{"compound": "hexagonal La2O3", "space_group": "P-3m1", "system": "Sn on La's site, charge -2, spin 1/2, about C1 symmetry, nucleus: La with 7 O at 2.34 to 3.04 Å, 3.67 Å from the atom with the most spin", "method": "HSE06 hybrid DFT", "remark": "this charge is never the stable one; the isotropic part lacks core polarization", "¹³⁹La A-tensor principal component (smallest in magnitude) [MHz]": 14.0, "intermediate-magnitude principal value of the ¹³⁹La hyperfine tensor [MHz]": 15.7, "largest-magnitude principal value of the HFC tensor A(¹³⁹La) [MHz]": 29.1}
{"compound": "polar orthorhombic hafnium oxide", "space_group": "Pca2_1", "system": "carbon–lanthanum complex (C_O–La_Hf), charge 0, spin 1/2, on the O site with 4 Hf at a mean 2.18 Å, about C1 symmetry, nucleus: La with 7 O at 2.28 to 2.77 Å and 1 C at 2.58 Å, part of the defect, 2.58 Å from the atom with the most spin", "method": "HSE06 hybrid DFT", "remark": "the electron may be partly the host's own; the isotropic part lacks core polarization", "¹³⁹La A-tensor principal component (smallest in magnitude) [MHz]": -1.26, "intermediate-magnitude principal value of the ¹³⁹La hyperfine tensor [MHz]": -21.1, "largest-magnitude principal value of the HFC tensor A(¹³⁹La) [MHz]": -26.0}
{"compound": "HfSiO4 (hafnium silicate)", "space_group": "I4_1/amd", "system": "aluminum–lanthanum complex (Al_Si–La_Hf), charge -1, spin 1/2, about C1 symmetry, nucleus: La with 8 O at 2.30 to 2.48 Å, part of the defect, 4.8 Å from the atom with the most spin", "method": "HSE06 hybrid DFT", "remark": "the isotropic part lacks core polarization", "¹³⁹La A-tensor principal component (smallest in magnitude) [MHz]": 16.3, "intermediate-magnitude principal value of the ¹³⁹La hyperfine tensor [MHz]": 16.3, "largest-magnitude principal value of the HFC tensor A(¹³⁹La) [MHz]": 51.8}